Calculated properties

Calculations on NaCaInF6 (P3) with HSE06 hybrid DFT yield an atomic volume of 11.8 Å³/atom. With HSE06 hybrid DFT, we obtain for RbAgS3 (C2/c) an atomic volume of 29.6 Å³/atom.